Simulation summary

At the PBEsol level, the band of the O-H stretch of hydrogen-bonded OH bonded to Si (the lower in wavenumber of 2 such; one mode per cell) at the reacting site before the step O-H* + (O)2Hf(C5H5)(NMe2)* → (O)3Hf(C5H5)* + HNMe2 (earlier: HfCp(NMe2)3 binds at O-H and loses NMe2 as HNMe2, then the grafted group loses NMe2 as HNMe2 to another O-H) on amorphous SiO$_{2}$ surface with 4.1 OH groups per nm² (cell area 1.5 nm²) (remark: such values missed their lab check in r2SCAN+rVV10; one small patch, and a learned potential made the glass) shows a harmonic vibrational wavenumber ν̃ of 3113 cm-1. According to r2SCAN, a Zn atom (neighbours O at 1.94, 1.97 and 2.09 Å; H at 1.66 Å; nearest metal Zn at 2.46 Å; 1.66 Å from the defect) at interstitial H (charge -1; as H on metal; nearest metals Zn at 1.7 Å, Zn at 1.7 Å, Zn at 2.6 Å, In at 2.6 Å and In at 3.3 Å) in amorphous In-Zn-O with In:Zn = 1:5 (remark: such values missed their lab check; a learned potential made the glass; usually not the lowest form at this charge) has a QCC C_Q for Zn-67 of 21.7 MHz and an electric field gradient asymmetry parameter of 0.57. According to HSE06 on r²SCAN geometries, an O atom (bonded to 1 Ga and 3 Zn; 2.71 Å from the defect) at an O vacancy holding one H (charge -1; as H on metal; the missing O was bonded to 1 Ga and 3 Zn; nearest metals Ga at 1.8 Å, Zn at 2.0 Å, Zn at 2.0 Å, Zn at 2.6 Å and In at 3.3 Å) in amorphous indium gallium zinc oxide with an atomic ratio of In:Ga:Zn = 1:3:6 (remark: such values missed their lab check; a learned potential made the glass; it may ionize in a larger cell; metals trap two of the electrons, and in HSE06 such forms are almost never as stable as charge +1) has a ¹⁷O quadrupole coupling constant (C_Q) of -2.13 MHz. At the harmonic transition-state theory on r²SCAN+rVV10//rev-vdW-DF2 level, the reaction Mo(CH2CHCH2)Cp(CO)2* → Mo(cyclo[CCHCHCHCH])(CH2CHCH2)(CO)2* + H* on Mo(321) precovered with 6.6 CO per nm² (1.67 nm² cell) (remark: the same calculation in rev-vdW-DF2 missed its lab check on clean surfaces' barriers; the barrier may be far too high, as the path may not begin at the reactant's lowest pose; the barrier may be too low, as DFT didn't follow the whole path; any barrier to entering the layer is left out; may be too fast, as any rise to the separated fragments isn't counted) shows a decadic logarithm of the reactive sticking coefficient at 300 °C in the absence of blocking by the layer of 0.0.